Simulation summary

At the transition-state theory on optB88-vdW//r2SCAN+rVV10 level, the reaction O-[C3H9Si]* + ZrCl4 → O-ZrCl3* + [C3H9Si]Cl at a full inhibitor layer of (dimethylamino)trimethylsilane (bound by SiMe3(NMe2) + H* → SiC3H9* + C2H7N; 2.5 per nm²), less one molecule per cell, on amorphous HfO$_{2}$ surface with an OH density of 6.7 nm⁻² (lateral cell area 1.19 nm², under 10 Pa of gas) (remark: not checked against measurements; one patch of a glass that a learned potential made; with estimated vibrations) shows a base-10 logarithm of the per-site net rate in s⁻¹ at 150 °C, assuming no competing reactions of -12.8, a base-10 logarithm of the per-site net rate in s⁻¹ at 250 °C, assuming no competing reactions of -7.9 and a base-10 logarithm of the per-site net rate in s⁻¹ at 350 °C, assuming no competing reactions of -4.5.